Calculations on the gas-phase dissociation Zn(OH) → Zn + OH with B2GP-PLYP-D3(BJ)//ωB97X-D3(BJ) (remark: not checked against measurements) yield a BDE at 0 K of 1.80 eV.
Calculations on the gas-phase dissociation IrH2Cl → IrHCl + H with PBE0-D3(BJ)//ωB97X-D3(BJ) (remark: not checked against measurements) yield a BDE at 0 K of 3.03 eV.
Calculations on the gas-phase dissociation AlMe(OiPr) → AlMe + OiPr with PBE0-D3(BJ)//ωB97X-D3(BJ) (remark: not checked against measurements) yield a BDE at 0 K of 3.40 eV.
With ωB97M-V//ωB97X-D3(BJ), we obtain for the gas-phase dissociation LaCl2(OMe) → LaCl(OMe) + Cl (remark: not checked against measurements) a BDE at 0 K of 5.41 eV.
With ωB97M-V//ωB97X-D3(BJ), we obtain for the gas-phase dissociation RuMeCl2 → RuMeCl + Cl (remark: not checked against measurements; a ground state's spin is unsure) a BDE at 0 K of 3.60 eV.
Calculations on the gas-phase dissociation PO2F → POF + O with ωB97M-V//ωB97X-D3(BJ) (remark: not checked against measurements) yield a BDE at 0 K of 4.58 eV.
With r2SCAN-D4//ωB97X-D3(BJ), we obtain for the gas-phase dissociation In(NEtMe)2 → In(NEtMe) + NEtMe (remark: not checked against measurements) a BDE at 0 K of 0.68 eV.
With r2SCAN-D4//ωB97X-D3(BJ), we obtain for the gas-phase dissociation WO(NMe2) → W(NMe2) + O (remark: not checked against measurements) a BDE at 0 K of 7.79 eV.